First-principles data

| Crystal | Symmetry | System | Method | Remark | Result |
|---|---|---|---|---|---|
| diamond cubic Si | - | C-Te pair (C_Si–Te_Si), charge +1, spin 1/2, about C3v symmetry, nucleus: Si with 1 C at 1.92 Å and 3 Si at 2.36 to 2.41 Å, 1.92 Å from the atom with the most spin, mean of 3 alike | PBEsol on HSE06 geometries | sensitive to the k-mesh | integrated spin magnetization in the atom's Voronoi volume 0.011 electrons |
| monoclinic HfO2 | P21/c, No. 14 | In-Lu pair (In_Hf–Lu_Hf), charge -1, spin 1/2, about C1 symmetry, nucleus: Lu with 7 O at 2.15 to 2.30 Å, part of the defect, 2.23 Å from the atom with the most spin | HSE06 | this charge is never the stable one | integrated spin magnetization in the atom's Voronoi volume -0.002 electrons; s-orbital spin population in the atom's PAW sphere -0.001 electrons; p-orbital spin population in the atom's PAW sphere -0.001 electrons; atomic d spin population ρd (PAW sphere) -0.006 electrons; f component of the site's PAW-sphere spin magnetisation 0.004 electrons |
| 4H-CSi | - | Sc-vacancy pair (Sc_Si–V_C), 4H polytype, charge 0, spin 1/2, on the hexagonal site of C and the quasi-cubic site of Si, about Cs symmetry, nucleus: Sc with 4 C at 2.13 to 2.91 Å, part of the defect, 2.84 Å from the atom with the most spin | HSE06 | - | integrated spin magnetization in the atom's Voronoi volume 0.156 electrons; s-orbital spin population in the atom's PAW sphere 0.003 electrons; p-orbital spin population in the atom's PAW sphere 0.013 electrons; atomic d spin population ρd (PAW sphere) 0.099 electrons |
| HfSiO4 | I41/amd | Al on Si's site next to P on Si's site, charge +1, spin 1/2, about Cs symmetry, nucleus: Si with 4 O at 1.63 Å, 3.31 Å from the atom with the most spin | PBEsol on HSE06 geometries | - | integrated spin magnetization in the atom's Voronoi volume -0.001 electrons |